Calculated properties

Task: estimate the harmonic transition-state theory on RPBE//rev-vdW-DF2 result for the reaction Ir(EtCp)(chd)* → Ir(EtCp)* + chd* on Ir(111) precovered with 5.6 NH per nm² (1.61 nm² cell, chd: 1,3-cyclohexadiene) (remark: the surface itself rearranges; counts from the reactant's rearranged layer; the top may be too high, as its layer is in a higher form than the reactant's; the search may have missed a lower arrangement of the layer; DFT didn't follow the whole path; may be too fast, as any rise to the separated fragments isn't counted).
Answer: log10 of the reactive uptake coefficient at 300 °C, excluding site blocking by the layer -31.5

Q: What does harmonic transition-state theory on rev-vdW-DF2 give for SiH₃CH₃(ad) → SiH₂CH₃(ad) + H(ad) on Co/Si-terminated CoSi(100) precovered with CH₃ at 6.8 × 10¹⁴ cm⁻² (1.17 nm² cell) (remark: this method missed its lab check on clean surfaces' barriers; the layer rearranges into a higher form than its reference, and a lower one may exist; any barrier to entering the layer is left out)?
A: The log10 of the reactive uptake coefficient at 300 °C, excluding site blocking by the layer is -1.3.

Task: estimate the harmonic transition-state theory on r2SCAN+rVV10//rev-vdW-DF2 result for the reaction AlH3(N(CH3)3)* → AlH3* + N(CH3)3* on Rh(111) precovered with 2.5 Me-amd per nm² (1.57 nm² cell, Me-amd: N,N'-dimethylacetamidinate) (remark: the same calculation in rev-vdW-DF2 missed its lab check on clean surfaces' barriers; no saddle, and the path may rise further; the slab's lower magnetic state isn't used; may be too fast, as any rise to the separated fragments isn't counted).
Answer: log10 of the reactive uptake coefficient at 300 °C, excluding site blocking by the layer 0.0

Task: estimate the harmonic transition-state theory on RPBE//rev-vdW-DF2 result for the SiH₂Cl₂* → SiH₂Cl* + Cl* elementary reaction on Si-terminated MnP-type RhSi ((011) facet, axes b < a < c) with an F precoverage of 10.1 per nm² (1.58 nm² cell) (remark: the layer has a lower arrangement that the search missed; the surface itself rearranges; counts from the reactant's rearranged layer; the top may be too high, as its layer is in a higher form than the reactant's; may include a further rebuilding of the surface; any barrier to entering the layer is left out; only an estimate, as no saddle converged).
Answer: log10 of the reactive uptake coefficient at 300 °C, excluding site blocking by the layer -17.6

Task: estimate the harmonic transition-state theory on rev-vdW-DF2 result for the dissociation of adsorbed AlH(CH₃)₂ into adsorbed AlH(CH₃) and CH₃ on the Al/Ir-terminated IrAl(110) surface already bearing 7.8 CH₃ per nm² (1.02 nm² cell) (remark: this method missed its lab check on clean surfaces' barriers; the saddle has no imaginary mode on a rigid slab; the surface itself rearranges; the layer rearranges into a higher form than its reference, and a lower one may exist; any barrier to entering the layer is left out).
Answer: log10 of the reactive uptake coefficient at 300 °C, excluding site blocking by the layer -17.4

Q: What does harmonic transition-state theory on RPBE//rev-vdW-DF2 give for Rh(CH₂CHCH₂)(CO)₂* dissociation to Rh(CH₂CHCH₂)(CO)* + CO* on Rh-precovered RhAl(110) (Al/Rh termination, 15.8 Rh adatoms nm⁻²) (1.01 nm² cell) (remark: may be too fast, as any rise to the separated fragments isn't counted)?
A: The log₁₀ of the surface reaction probability per collision from the gas phase at 300 °C is 0.0.

Task: estimate the harmonic transition-state theory on rev-vdW-DF2 result for the reaction Al(CH3)2(Cp)* → Al(CH3)(Cp)* + CH3* on Al/Ru-terminated RuAl(110) (remark: this method missed its lab check on barriers; no saddle was found on the path).
Answer: log₁₀ of the surface reaction probability per collision from the gas phase at 300 °C 0.0

Q: What does harmonic transition-state theory on RPBE//rev-vdW-DF2 give for the reaction Ru(acac)2(CO)₂* → Ru(acac)2(CO)* + CO* on Ru(0001) precovered with 23.9 B per nm² (1.59 nm² cell, acac: acetylacetonate) (remark: the barrier may be too high, as the path starts above the reactants' lowest state; the saddle has no imaginary mode on a rigid slab; the surface itself rearranges; the search may have missed a lower arrangement of the layer; may be too fast, as any rise to the separated fragments isn't counted)?
A: The log₁₀ of the surface reaction probability per collision from the gas phase at 300 °C is -19.6.

Task: estimate the harmonic transition-state theory on RPBE//rev-vdW-DF2 result for the reaction Si3H8* → SiH3SiH2* + SiH3* on Ru/Si-terminated CsCl-type RuSi(110) precovered with 2.1 tmm per nm² (0.97 nm² cell, tmm: trimethylenemethane) (remark: the barrier may be far too high, as the path may not begin at the reactant's lowest pose; the layer rearranges into a higher form than its reference, and a lower one may exist).
Answer: log10 of the reactive uptake coefficient at 300 °C, excluding site blocking by the layer -7.2

Task: estimate the harmonic transition-state theory on RPBE//rev-vdW-DF2 result for the reaction MoO2(acac)2* → MoO(acac)2* + O* on Mo(321) precovered with 5.4 CH3 per nm² (1.67 nm² cell, acac: acetylacetonate) (remark: the barrier may be far too high, as the path may not begin at the reactant's lowest pose; the layer rearranges into a higher form than its reference, and a lower one may exist; the search may have missed a lower arrangement of the layer; may be too fast, as any rise to the separated fragments isn't counted).
Answer: log10 of the reactive uptake coefficient at 300 °C, excluding site blocking by the layer -16.8

Q: What does harmonic transition-state theory on r2SCAN+rVV10//rev-vdW-DF2 give for the reaction TiCpCl3* → TiCpCl2* + Cl* on Si-terminated C54-TiSi2(111) precovered with 7.3 CH3 per nm² (1.36 nm² cell) (remark: the same calculation in rev-vdW-DF2 missed its lab check on clean surfaces' barriers; the barrier may be too high, as the path starts above the reactants' lowest state; the surface itself rearranges; counts from the reactant's rearranged layer; the top may be too high, as its layer is in a higher form than the reactant's; may include a further rebuilding of the surface; may be too fast, as any rise to the separated fragments isn't counted)?
A: The log10 of the reactive uptake coefficient at 300 °C, excluding site blocking by the layer is -8.7.

Q: What does harmonic transition-state theory on RPBE//rev-vdW-DF2 give for the reaction Ti(N(CH3)2)2Cl2* → Ti(CH3NCH2)(N(CH3)2)Cl2* + H* on Al-terminated γ-TiAl(110) precovered with 3.7 CH3CH(CH2)CH3 per nm² (1.37 nm² cell) (remark: the barrier may be too high, as the path starts above the reactants' lowest state; the surface itself rearranges; the layer rearranges into a higher form than its reference, and a lower one may exist; may include a further rebuilding of the surface; may be too fast, as any rise to the separated fragments isn't counted)?
A: The log10 of the reactive uptake coefficient at 300 °C, excluding site blocking by the layer is -36.2.

Q: What does harmonic transition-state theory on RPBE//rev-vdW-DF2 give for the AlI₃* → AlI₂* + I* step on NiAl(110) with Al/Ni termination and a dmap precoverage of 2.4 nm⁻² (1.64 nm² cell, dmap: 1-dimethylamino-2-propoxide) (remark: the layer has a lower arrangement that the search missed; the saddle has no imaginary mode on a rigid slab; any barrier to entering the layer is left out; may be too fast, as any rise to the separated fragments isn't counted)?
A: The log10 of the reactive uptake coefficient at 300 °C, excluding site blocking by the layer is -9.7.

Q: What does harmonic transition-state theory on rev-vdW-DF2 give for SiH₃Cl(ad) → SiH₃(ad) + Cl(ad) on Ni/Si-terminated NiSi(111) precovered with PF₃ at 2.6 × 10¹⁴ cm⁻² (1.16 nm² cell) (remark: this method missed its lab check on clean surfaces' barriers; any barrier to entering the layer is left out)?
A: The log10 of the reactive uptake coefficient at 300 °C, excluding site blocking by the layer is -6.0.

Task: estimate the harmonic transition-state theory on RPBE//rev-vdW-DF2 result for the reaction Sc(MeCp)3* → Sc(cyclo[C(CH2)CHCHCHCH])(MeCp)2* + H* on Al/Sc-terminated Al3Sc(111) precovered with 2.0 (MeCp) per nm² (2.03 nm² cell) (remark: the surface itself rearranges; any barrier to entering the layer is left out; may be too fast, as any rise to the separated fragments isn't counted).
Answer: log10 of the reactive uptake coefficient at 300 °C, excluding site blocking by the layer -24.1

Task: estimate the harmonic transition-state theory on RPBE//rev-vdW-DF2 result for the reaction SiHCl3* → SiHCl2* + Cl* on Si-terminated IrSi(011) (axes b < a < c) precovered with 3.8 PF3 per nm² (1.57 nm² cell) (remark: a lower path, on which other bonds change too, may exist; may be too fast, as any rise to the separated fragments isn't counted).
Answer: log10 of the reactive uptake coefficient at 300 °C, excluding site blocking by the layer -25.3

Task: estimate the harmonic transition-state theory on RPBE//rev-vdW-DF2 result for the reaction Al(C₂H₅)₃* → Al(C₂H₅)₂* + C₂H₅* on Al-terminated Al₃Ta(110) precovered with 2.9 N(CH₃)₂ per nm² (1.4 nm² cell) (remark: the layer rearranges into a higher form than its reference, and a lower one may exist; any barrier to entering the layer is left out; may be too fast, as any rise to the separated fragments isn't counted).
Answer: log10 of the reactive uptake coefficient at 300 °C, excluding site blocking by the layer -21.7

Q: What does harmonic transition-state theory on rev-vdW-DF2 give for the reaction Co(tmeda)Cl2* → Co(CH3N(CH2)CH2CH2N(CH3)CH3)Cl2* + H* on Si-terminated CoSi2(111) precovered with 6.1 I per nm² (1.49 nm² cell, tmeda: tetramethylethylenediamine) (remark: this method missed its lab check on clean surfaces' barriers; the layer rearranges into a higher form than its reference, and a lower one may exist; the search may have missed a lower arrangement of the layer; the barrier may be too low, as DFT didn't follow the whole path; may be too fast, as any rise to the separated fragments isn't counted)?
A: The log10 of the reactive uptake coefficient at 300 °C, excluding site blocking by the layer is -10.2.

Task: estimate the harmonic transition-state theory on optB88-vdW//rev-vdW-DF2 result for WOCl₄* dissociation into WCl₄* and O* on the Si-terminated (112) surface of tetragonal WSi₂ with 5.6 preadsorbed I atoms per nm² (1.24 nm² cell) (remark: the same calculation in rev-vdW-DF2 missed its lab check on clean surfaces' barriers; the layer has a lower arrangement that the search missed; the barrier may be too high, as the path starts above the reactants' lowest state; the surface itself rearranges; the layer rearranges into a higher form than its reference, and a lower one may exist; may include a further rebuilding of the surface; may be too fast, as any rise to the separated fragments isn't counted).
Answer: log10 of the reactive uptake coefficient at 300 °C, excluding site blocking by the layer -7.8

Task: estimate the harmonic transition-state theory on RPBE//rev-vdW-DF2 result for the reaction SiH3Cl* → SiH3* + Cl* on Si-terminated tetragonal MoSi2(112) precovered with 3.6 (Cp) per nm² (1.65 nm² cell) (remark: the barrier may be too high, as the path starts above the reactants' lowest state; the layer rearranges into a higher form than its reference, and a lower one may exist; the search may have missed a lower arrangement of the layer).
Answer: log10 of the reactive uptake coefficient at 300 °C, excluding site blocking by the layer -22.6

Task: estimate the harmonic transition-state theory on RPBE//rev-vdW-DF2 result for the reaction Ni(CH2CHCH2)(Cp)* → Ni(CH2CHCH)(Cp)* + H* on Ni-terminated δ-Ni2Si(100) (axes b < a < c) precovered with 4.8 I per nm² (1.05 nm² cell) (remark: the barrier may be too high, as the path starts above the reactants' lowest state; the layer rearranges into a higher form than its reference, and a lower one may exist; may be too fast, as any rise to the separated fragments isn't counted).
Answer: log10 of the reactive uptake coefficient at 300 °C, excluding site blocking by the layer -27.6

Q: What does harmonic transition-state theory on rev-vdW-DF2 give for the reaction SiF3N(CH3)2* → SiF2N(CH3)2* + F* on Si-terminated PtSi(011) (axes b < a < c) (remark: this method missed its lab check on barriers)?
A: The log₁₀ of the surface reaction probability per collision from the gas phase at 300 °C is -2.6.